amorphous Sr51Si49 oxynitride with 40% N by r²SCAN (remark: a learned potential made the glass) -> formation energy per atom (ΔE_f) -2.337 eV atom⁻¹
amorphous Si35Al30Y18Ta17 oxide by r²SCAN (remark: a learned potential made the glass) -> formation energy per atom (ΔE_f) -3.134 eV atom⁻¹